First-principles data

BaPt(211) slab in Pm-3m by r²SCAN+rVV10 => surface energy 0.76 J/m2
Th$_2$PtSnGe$_2$(001) slab in Imm2 by r²SCAN+rVV10 => surface energy 1.10 J/m2
NaAuSn(111) slab in Pnma by r2SCAN => surface energy 0.57 J/m2
BaSrPdHg in F-43m, (110) surface by r²SCAN+rVV10 => surface energy 0.59 J/m2
Hf$_2$Ge$_3$Se(010) slab in Cmcm by r²SCAN+rVV10 => surface energy 0.56 J/m2
PtTe(0001) slab in R-3m by r²SCAN+rVV10 => surface energy 0.31 J/m2
CsLuTh$_3$As$_5$(0001) slab in R3m by PBE => surface energy 0.33 J/m2
Mo$_5$N$_6$(11-21) slab in P6$_3$/mcm by r2SCAN => surface energy 2.11 J/m2